Simulation summary

rhombohedral Au3TaSeTe3 [R3m] / DFT-LDA / direction-averaged hole mass mh (harmonic mean): 0.257 mₑ